DFT results

According to r2SCAN+rVV10, a free-standing (001) film of 6 cation layers cut from tetragonal (P42/nmc) HfO2 (indexed on a 3.6 × 3.6 × 5.2 Å cell, with 4 H2O taken up on each face per 25 Å² cell) (remark: not checked against measurements) has a total energy of the corresponding bulk phase relative to the bulk m-phase (P21/c) of 127.8 meV per cation.
According to PBEsol on r2SCAN+rVV10 geometries, a free-standing (101) film of 12 cation layers cut from polar orthorhombic (Pca21) ZrO2 (polar axis c, bare, faces named by its polarization as cut) (remark: not checked against measurements) has a total energy of the corresponding bulk phase relative to the bulk m-phase (P21/c) of 52.3 meV per cation.
At the PBEsol on r2SCAN+rVV10 geometries level, an unsupported (111) nanosheet comprising 5 cationic layers of orthorhombic Pca21-Hf0.5Zr0.5O2 (spontaneous polarization along c, Hf/Zr/Hf/Zr plane sequence, bare slab) (remark: not checked against measurements) shows a total energy of the corresponding bulk phase relative to the bulk m-phase (P21/c) of 55.2 meV per cation and a vacuum level of the positively polarized surface relative to the negatively polarized surface of -1.73 eV.